First-principles data

Cs2KInI6 (Fm-3m) (+1.2% biaxial strain parallel to (001)) was studied in MACE-MPA-0 (machine-learned potential), where its E_strain equals 1.019 meV/atom and its ⟨σ∥⟩ (tension positive) equals 0.260 GPa.
Within GGA-PBE, HfZr3O8 (Pmm2) (strained +4.5% in shear between [100] and [010]) is found to have an E_strain of 11.39 meV/atom and a shearing stress of 7.052 GPa.
Mg2Ge2N3Cl3 (R3) (+1.2% biaxial strain in the (10-10) plane) was studied in SevenNet-0 (machine-learned potential), where its E_strain equals 1.736 meV/atom and its ⟨σ∥⟩ (tension positive) equals 1.445 GPa.
Zr2SiPb (Pmn21) (-3% uniaxial strain along [010], other dimensions held) was studied in GGA-PBEsol, where its E_strain equals 10.10 meV/atom and its uniaxial tensile stress (negative in compression) equals -5.388 GPa.